Compound & Case & Method & Result \\
\hline
second transition state in the aqueous cleavage of the Si-Si bond of Si(GeH3)2(OH)-SiH3 (a cluster model of SiGe) by HF2⁻ & 3 further explicit waters, etchant at 1 mol/L, associative path; at this point: Si-Si breaks & ωB97M-V/SMD//B3LYP-D4 & WBI(Si–Si_leaving) 0.18; intrinsic atomic orbital (IAO) charge on the Si center 1.12 e; intrinsic atomic orbital (IAO) charge of the departing silicon -0.25 e \\
first transition state in the aqueous cleavage of the Si-Si bond of Si(SiH3)F2-SiH3 (a cluster model of silicon) by HCl & 3 further explicit waters, etchant at 1 mol/L, its parts already together, associative path; at this point: Si-Cl forms and H transfer & ωB97M-V/SMD//B3LYP-D4 & WBI(Si–Si_leaving) 0.94; intrinsic atomic orbital (IAO) charge on the Si center 1.09 e; intrinsic atomic orbital (IAO) charge of the departing silicon 0.35 e; Wiberg bond order of the Si–Cl bond being formed 0.18 \\
transition state in the aqueous cleavage of the Si-Si bond of SiH(SiH3)2-SiH3 (a cluster model of silicon) by HCl & 3 further explicit waters, etchant at 1 mol/L, its parts already together, direct path with no adduct; at this point: Si-Cl forms, Si-Si breaks and H transfer & ωB97M-V/SMD//B3LYP-D4 & WBI(Si–Si_leaving) 0.18; intrinsic atomic orbital (IAO) charge on the Si center 0.36 e; intrinsic atomic orbital (IAO) charge of the departing silicon -0.09 e; Wiberg bond order of the Si–Cl bond being formed 0.69 \\
first transition state in the aqueous oxidation of the Si-Si bond of SiH2(OH)-Si(SiH3)3 (a cluster model of silicon) by HO2⁻ & 3 further explicit waters, etchant at 1 mol/L, multistep oxidation; at this point: Si-O forms & ωB97M-V/SMD//B3LYP-D4 & WBI(Si–Si_leaving) 0.93; intrinsic atomic orbital (IAO) charge on the Si center 0.89 e; intrinsic atomic orbital (IAO) charge of the departing silicon -0.22 e; Wiberg bond order of the Si–O bond being formed 0.15 \\
second transition state in the aqueous oxidation of the Si-Si bond of Si(OH)F2-SiH3 (a cluster model of silicon) by HO2⁻ & 3 further explicit waters, etchant at 1 mol/L, multistep oxidation; at this point: Si-O forms, Si-Si breaks, O-O breaks and H transfer & ωB97M-V/SMD//B3LYP-D4 & WBI(Si–Si_leaving) 0.64; intrinsic atomic orbital (IAO) charge on the Si center 1.71 e; intrinsic atomic orbital (IAO) charge of the departing silicon 0.25 e \\
the second transition state in the aqueous cleavage of the Si-Si bond of Si(OH)3-SiH3 (a cluster model of silicon) by F⁻ & no further explicit waters, etchant at 1 mol/L, associative path; at this point: Si-Si breaks & ωB97M-V/SMD//B3LYP-D4 & WBI(Si–Si_leaving) 0.23; intrinsic atomic orbital (IAO) charge on the Si center 1.91 e; intrinsic atomic orbital (IAO) charge of the departing silicon -0.27 e \\
second intermediate in the aqueous oxidation of the Si-Si bond of Si(OH)3-SiH3 (a cluster model of silicon) by H2O2 & 2 further explicit waters, etchant at 1 mol/L, multistep oxidation; at this point: adduct & ωB97M-V/SMD//B3LYP-D4 & WBI(Si–Si_leaving) 0.88; intrinsic atomic orbital (IAO) charge on the Si center 1.50 e; intrinsic atomic orbital (IAO) charge of the departing silicon 0.31 e \\
intermediate in the aqueous cleavage of the Si-Si bond of Si(SiH3)(OH)F-SiH3 (a cluster model of silicon) by water & 3 further explicit waters, in pure water, associative path; at this point: adduct & ωB97M-V/SMD//B3LYP-D4 & WBI(Si–Si_leaving) 0.91; intrinsic atomic orbital (IAO) charge on the Si center 1.14 e; intrinsic atomic orbital (IAO) charge of the departing silicon 0.30 e \\
second transition state in the aqueous oxidation of the Si-Si bond of Si(OSiH3)3-SiH3 (a cluster model of silicon under its native oxide) by peracetic acid & 3 further explicit waters, etchant at 1 mol/L, multistep oxidation; at this point: Si-O forms, Si-Si breaks, O-O breaks and 2 H transfers & ωB97M-V/SMD//B3LYP-D4 & WBI(Si–Si_leaving) 0.71; intrinsic atomic orbital (IAO) charge on the Si center 1.56 e; intrinsic atomic orbital (IAO) charge of the departing silicon 0.32 e \\
second transition state in the aqueous cleavage of the Si-Si bond of SiH2F-SiH3 (a cluster model of silicon) by HF2⁻ & 3 further explicit waters, etchant at 1 mol/L, associative path; at this point: Si-Si breaks & ωB97M-V/SMD//B3LYP-D4 & WBI(Si–Si_leaving) 0.29; intrinsic atomic orbital (IAO) charge on the Si center 1.40 e; intrinsic atomic orbital (IAO) charge of the departing silicon -0.22 e \\
first transition state in the aqueous cleavage of the Si-Si bond of Si(SiH3)F2-SiH3 (a cluster model of silicon) by HF with H3O⁺ & 3 further explicit waters, etchant at 1 mol/L, its parts already together, associative path; at this point: Si-F forms and H transfer & ωB97M-V/SMD//B3LYP-D4 & WBI(Si–Si_leaving) 0.94; intrinsic atomic orbital (IAO) charge on the Si center 1.15 e; intrinsic atomic orbital (IAO) charge of the departing silicon 0.36 e; Wiberg bond order of the Si–F bond being formed 0.17 \\
intermediate in the aqueous cleavage of the Si-Si bond of Si(SiH3)(PH2)(OH)-SiH3 (a cluster model of silicon with phosphorus) by HF & 3 further explicit waters, etchant at 1 mol/L, associative path; at this point: adduct & ωB97M-V/SMD//B3LYP-D4 & WBI(Si–Si_leaving) 0.93; intrinsic atomic orbital (IAO) charge on the Si center 0.86 e; intrinsic atomic orbital (IAO) charge of the departing silicon 0.31 e; Si-F Wiberg bond order (new bond) 0.37 \\